Calculations on trigonal MgBe$_2$N$_2$ (No. 164) with r2SCAN yield a K$_0$ of 198 GPa.
Calculations on MgPtAu4Sc2O8 (C2/m) with r2SCAN yield a K$_0$ of 145 GPa.
With r2SCAN, we obtain for tetragonal ReGe$_2$ (No. 139) a K$_0$ of 186 GPa.
Calculations on hexagonal Pd$_6$SnSi$_2$ (No. 174) with r2SCAN yield a K$_0$ of 168 GPa.
Calculations on orthorhombic AgCdVO$_4$ (No. 62) with r2SCAN yield a K$_0$ of 105 GPa.
With r2SCAN, we obtain for Sc7Ta2N7 (P4/nmm) a K$_0$ of 205 GPa.
With r2SCAN+U, we obtain for monoclinic KCu$_3$Ni$_3$Sc(P$_2$O$_7$)$_4$ (No. 3) a K$_0$ of 124 GPa.
With r2SCAN+rVV10, we obtain for orthorhombic AcSCl (No. 61) a K$_0$ of 49 GPa.
With r2SCAN+U, we obtain for triclinic HgMn$_6$O$_{13}$ (No. 2) a K$_0$ of 106 GPa.
Calculations on Ba4CuAsS3 (P63/mmc) with r2SCAN yield a K$_0$ of 48 GPa.
With r2SCAN, we obtain for orthorhombic CaIrAs (No. 62) a K$_0$ of 112 GPa.
With r2SCAN, we obtain for monoclinic Na$_2$SrMg(PO$_4$)$_2$ (No. 15) a K$_0$ of 90 GPa.
Calculations on hexagonal Hf$_2$Ta$_2$B$_2$C$_3$ (No. 187) with r2SCAN yield a K$_0$ of 289 GPa.
With r2SCAN, we obtain for La4IrCu2Si3HI (P3m1) a K$_0$ of 72 GPa.
With r2SCAN, we obtain for monoclinic aluminium vanadate (No. 12) a K$_0$ of 175 GPa.
With r2SCAN+rVV10, we obtain for orthorhombic Sr$_3$RhZn$_2$ (No. 62) a K$_0$ of 30 GPa.
With r2SCAN+U+rVV10, we obtain for monoclinic WMo$_2$O$_8$ (No. 12) a K$_0$ of 37 GPa.
With r2SCAN+rVV10, we obtain for trigonal Gd$_2$YO$_3$BrF$_2$ (No. 164) a K$_0$ of 66 GPa.
With r2SCAN, we obtain for rhombohedral Ni$_2$Ir$_3$Ga$_3$ (No. 166) a K$_0$ of 238 GPa.
With r2SCAN+rVV10, we obtain for hexagonal Zn$_2$Ti$_3$O$_8$ (No. 186) a K$_0$ of 169 GPa.
Calculations on hexagonal YBe$_2$ (No. 191) with r2SCAN+rVV10 yield a K$_0$ of 78 GPa.
With r2SCAN, we obtain for tetragonal BaPt$_4$Si$_2$ (No. 123) a K$_0$ of 100 GPa.
Calculations on triclinic NaNi$_2$AlO$_6$ (No. 1) with r2SCAN+U+rVV10 yield a K$_0$ of 72 GPa.
With r2SCAN, we obtain for orthorhombic NaInGeO$_4$ (No. 62) a K$_0$ of 109 GPa.
With r2SCAN+U, we obtain for FeOF (P2/m) a K$_0$ of 148 GPa.
With r2SCAN+rVV10, we obtain for PbLa3Sb4Se4S8 (P1) a K$_0$ of 52 GPa.
With r2SCAN+U+rVV10, we obtain for NaGdTi₁₆Ge₁₄O₄₈ (R3, #146) a K$_0$ of 55 GPa.
Calculations on Ba5Sc2Nb14O23F2 (I4/mmm) with r2SCAN yield a K$_0$ of 166 GPa.
Calculations on tetragonal Rh$_4$ZnGa$_2$Bi (No. 139) with r2SCAN yield a K$_0$ of 68 GPa.
Calculations on monoclinic LiZn$_8$GaSe$_2$S$_8$ (No. 4) with r2SCAN+rVV10 yield a K$_0$ of 70 GPa.
Calculations on orthorhombic MoGaAl (No. 63) with r2SCAN yield a K$_0$ of 159 GPa.
Calculations on monoclinic RhPd$_2$As$_6$ (No. 14) with r2SCAN yield a K$_0$ of 129 GPa.